Simulation summary

Q: What does HSE06+D3 give for Bi₂Sb₄SeTe₈ (Cm, No. 8) (+2.4% (001) biaxial strain)?
A: The calculated smallest direct gap is 0.480 eV, the energy relative to the unstrained cell is 8.253 meV/atom and the mean in-plane stress, positive in tension is 1.663 GPa.